BaSc2OF6 (space group P4/mbm) | r²SCAN | calculated band-gap energy 4.18 eV
B4SeS3 (space group R3m, No. 160) | HSE | calculated band-gap energy 2.81 eV
SrOs2As2 (space group I4/mmm, No. 139) | r²SCAN | calculated band-gap energy 0.00 eV
Th2AsP2 (space group P4/nmm, No. 129) | r²SCAN | calculated band-gap energy 0.00 eV